{"compound": "bare 2×1-reconstructed diamond(100), dimers symmetric, following fluorine adsorption to 2.0 × 10¹⁴ cm⁻²", "system": "reaction HF(g) → F(surface) + 1/2 H2(g), periodic surface cell, 1.01 nm² in area", "method": "RPBE//r2SCAN+rVV10", "remark": "r2SCAN+rVV10 missed its lab check on metals; r2SCAN+rVV10's magnetism here may be an artefact", "mean reaction energy (from zero up to this coverage) [eV]": -0.80}
{"compound": "alpha-Al₂O₃", "system": "H-for-O substitution (H_{O}), +1 charge state, excluding phonon scattering by free carriers, isotropic average", "method": "PBEsol (partly with r2SCAN force constants) + T-matrix and Boltzmann transport", "remark": "the same calculation in r2SCAN missed its lab check on dopants that give free carriers; the defect's scattering is probably a little low", "lattice thermal conductivity at 300 K (1e17 defects/cm³) [W/(m K)]": 36.5, "lattice thermal conductivity at 300 K (1e18 defects/cm³) [W/(m K)]": 36.4, "lattice thermal conductivity at 300 K (1e19 defects/cm³) [W/(m K)]": 36.1, "lattice thermal conductivity at 300 K (1e20 defects/cm³) [W/(m K)]": 33.3, "lattice thermal conductivity at 300 K (1e21 defects/cm³) [W/(m K)]": 22.6}
{"compound": "SiMe3(NMe2) adsorbed on β-Si3N4(0001) with 6.0 NH2 and 6.0 NH per nm²", "system": "not dissociated, surface concentration 0.67E14 cm-2", "method": "RPBE-D3//r2SCAN+rVV10", "remark": "not checked against measurements", "adsorption energy (negative if bound) [eV]": -0.57}
{"compound": "Ru substituting for one Si atom at a depth of 2.5 Å in Si-terminated tetragonal WSi₂(112)", "method": "RPBE on rescaled rev-vdW-DF2 geometries", "remark": "the same calculation in rev-vdW-DF2 missed its lab check on pure metals", "substitution energy (Ru taken from solid Ru, Si returned to solid Si) [eV]": 1.75, "segregation energy (from the like site 4.4 Å deep, negative if this site is favored) [eV]": -0.53}
{"compound": "amorphous In-Ga-O with In:Ga = 3:1", "system": "O atom (bonded to 3 In; 3.44 Å from the defect) at interstitial H (charge +1; as a hydroxyl; nearest metals In at 2.6 Å, In at 2.7 Å, In at 2.8 Å, In at 2.9 Å and In at 3.0 Å)", "method": "LAK on r2SCAN geometries", "remark": "such values missed their lab check; a learned potential made the glass; includes a lasting rearrangement of the glass", "quadrupole coupling C_Q of ¹⁷O [MHz]": 3.39}
{"compound": "net deposition reaction NbCl₅ (g) + 9⁄2 SiH₃CH₃ (g) -> NbSi₂ (s) + 5⁄2 SiCl₂ (g) + 27⁄4 H₂ (g) + 9⁄2 CH₃ (g)", "method": "ωB97M(2) with measured sublimation enthalpies and rev-vdW-DF2's formation energy of the solid", "remark": "the same calculation in ωB97M-V missed its lab check", "reaction enthalpy at 298 K [eV]": 10.11}
{"compound": "Al(acac)I2 fragment (acac = acetylacetonate) on the Al/Sc-terminated Al₃Sc(111) surface", "system": "acac: acetylacetonate", "method": "rev-vdW-DF2", "shortest bond from adsorbate Al to surface Al [Å]": 2.63, "shortest bond from adsorbate Al to surface Sc [Å]": 3.16, "shortest bond from adsorbate O to surface Al [Å]": 1.85, "shortest bond from adsorbate O to surface Sc [Å]": 2.12, "shortest bond from adsorbate I to surface Sc [Å]": 3.15, "Al-C bond length within the adsorbate [Å]": 2.09}
{"compound": "α-cristobalite SiO₂(101) surface with a single-silanol density of 4.9 nm⁻²", "system": "reaction O-Mo(NMe2)3* + H2O → O-Mo(NMe2)2(OH)* + HNMe2 (co-reactant's ligand exchange; following O-H* + Mo(NMe2)4 → O-Mo(NMe2)3* + HNMe2; the grafted Mo is bonded to one O of the surface), slab model with a 1.63 nm² lateral cell", "method": "ωB97M-V//r2SCAN+rVV10 with a CCSD(T) cluster correction", "remark": "r2SCAN+rVV10 missed its lab check on barriers; a lower path may exist", "activation barrier (from the adsorbed state) [eV]": 0.26, "transition-state energy (relative to the separated reactants) [eV]": -0.32}
{"compound": "Cu–Nb pair (neutral atoms, isolated)", "system": "lowest-lying state found, unrestricted orbitals", "method": "scalar-relativistic r2SCAN", "net number of unpaired spins (0.3 Å apart)": 2, "net number of unpaired spins (0.35 Å apart)": 2, "net number of unpaired spins (0.4 Å apart)": 2, "net number of unpaired spins (0.45 Å apart)": 2, "net number of unpaired spins (0.5 Å apart)": 2, "net number of unpaired spins (0.6 Å apart)": 4}
{"compound": "(2×2) phase of fcc-site O on Ir(111) at 1/4 ML coverage", "system": "Zr atom (bonded to 3 N and 5 C, and to O of the surface) of intact adsorbed ZrCp(NMe2)3, coverage 0.98 × 10¹⁴ cm⁻²", "method": "PBEsol ΔSCF on r2SCAN+rVV10 geometries", "remark": "not checked against measurements; less sure for a transition metal in a compound", "core-level Zr 3d5/2 binding-energy shift (relative to Zr bonded to 3 N and 5 C in gaseous ZrCp(NMe2)3, after adding the adsorbate-free surface's work function) [eV]": 0.69}
{"compound": "polar o-ZrO₂ with 6.25% of the cations replaced by Ga and 1.56% of the O sites left vacant as compensation", "system": "zero external stress, single Zr₃₀Ga₂O₆₃ SQS cell, concerted ferroelectric switching by O migration across the cation layers via Pbcm", "method": "r2SCAN+rVV10", "remark": "this method missed its lab check; real films switch at far lower fields", "intrinsic coercive field from the path's steepest slope (forward) [MV/cm]": 14.5, "intrinsic coercive field from the path's steepest slope (backward) [MV/cm]": 12.5}
{"compound": "polar Pca2_1 Hf₀.₅Zr₀.₅O₂(001) slab between the B faces of two ZrB₂(0001) electrodes shorted together", "system": "8 cation planes thick, ordered alloy, AlB2-type ZrB2 strained to fit the film, abrupt single-domain model, polarization counted from cubic fluorite, at the interface that the polarization points toward", "method": "r2SCAN+rVV10", "remark": "not checked against measurements; the film reconstructed here", "areal density of contacts from the film's O to the electrode's B [per nm²]": 7.6, "shortest length of contacts from the film's O to the electrode's B [Å]": 1.54, "mean length of contacts from the film's O to the electrode's B [Å]": 1.57, "areal density of contacts from the film's Hf to the electrode's B [per nm²]": 17.7, "shortest length of contacts from the film's Hf to the electrode's B [Å]": 2.41, "mean length of contacts from the film's Hf to the electrode's B [Å]": 2.67}
{"compound": "bare (-111)-oriented monoclinic HfO₂ surface", "system": "ordered monolayer of the carboxylic acid C9H18O2 (R-COOH → RCOO* + H*, R = octyl, H* on a surface anion), 2-molecule cell, 4.58 molecules/nm²", "method": "rev-vdW-DF2", "remark": "this kind of calculation missed its lab check; such tilts were far too large", "mean tilt of the tails from the surface normal [degrees]": 43.5}
{"compound": "bare Cu(111)", "system": "reaction [C6H6N]* + Hf(OtBu)4 → OtBu* + [C6H6N]Hf(OtBu)3 (Hf(OtBu)4 = tetrakis(tert-butoxo)hafnium) at a full inhibitor layer of aniline (bound by aniline → C6H6N* + ½ H2; 5.4 per nm²), 1.48 nm² cell", "method": "rev-vdW-DF2//r2SCAN+rVV10", "remark": "not checked against measurements; a surface atom is drawn up, over an unknown barrier", "reaction energy (from the separated reactants to the adsorbed products) [eV]": 0.96, "reaction energy (from the separated reactants to the separated products) [eV]": 2.08}
{"compound": "Mo(110) (clean surface)", "system": "bis(ethylcyclopentadienyl)ruthenium adsorbed on a full inhibitor layer of trimethoxy(propyl)silane (bound by Si(nPr)(OMe)3 → SiC5H13O2* + CH2O* + ½ H2; 2.0 per nm²), 1.54 nm² of surface per supercell", "method": "transition-state theory on rev-vdW-DF2//r2SCAN+rVV10", "remark": "not checked against measurements; with estimated vibrations", "Arrhenius activation energy of molecular desorption (250 °C) [eV]": 0.58, "log10 of the rate constant of molecular desorption in s⁻¹ (150 °C)": 11.4, "log10 of the rate constant of molecular desorption in s⁻¹ (250 °C)": 12.7}
{"compound": "Si(111) surface with all other surface sites capped by H", "system": "reaction SiCl4(g) → SiCl3* + Cl* (dissociative adsorption) at two neighbouring top atoms (bare Si and bare Si), slab model with a 1.15 nm² lateral cell", "method": "r2SCAN+rVV10", "remark": "this method missed its lab check on barriers", "activation barrier (from the adsorbed state) [eV]": 0.55, "transition-state energy (relative to the separated reactants) [eV]": 0.20, "reverse barrier [eV]": 2.79, "overall barrier (largest rise from any state to a later one) [eV]": 0.55}